Calculated properties

compound	symmetry	case	theory	remark	result
Pb$_5$SSe$_2$Te$_2$	I4mm	(010) surface plane, 9.3 Å film	HSE	-	average nearest-neighbour interatomic distance 2.894 Å; slab thickness between the outermost nuclei 6.419 Å; smallest interatomic separation 2.682 Å
caesium uranate	I4/mmm	(100) surface plane, 10.9 Å film	optPBE-vdW	doubtful: it includes the strain energy of another functional's geometry	surface energy per unit area 0.61 J/m2